DFT results

BaPb2Ti3O9 (P3m1, no. 156) was studied in revPBE (remark: doubtful: the cell and its end members may not have kept one structure), where its energy of mixing ΔE_mix (reference states: BaTiO3 and PbTiO3, both in space group R3m) equals 1.618 meV/atom.

Ba2PbTi3O9 (P3m1, no. 156) was studied in HSE03 (remark: doubtful: it includes the strain energy of another functional's geometry), where its energy of mixing ΔE_mix (reference states: BaTiO3 and PbTiO3, both in space group R3m) equals 3.245 meV/atom.

BaPbTi2O6 (R3m, no. 160) was studied in hybrid DFT (HSE06) (remark: doubtful: it includes the strain energy of another functional's geometry), where its energy of mixing ΔE_mix (reference states: BaTiO3 and PbTiO3, both in space group R3m) equals 1.848 meV/atom.